DFT results

## transition state of the gas-phase protolysis Ru(C2H5)Cp(CO)2 + HCOOH → Ru(C2H5)(HCOO)(CO)2 + CpH, on the singlet potential energy surface
ωB97X-V results
magnitude of the imaginary wavenumber: 1379 cm⁻¹
net Hirshfeld charge on the first reactant moiety: 0.10 e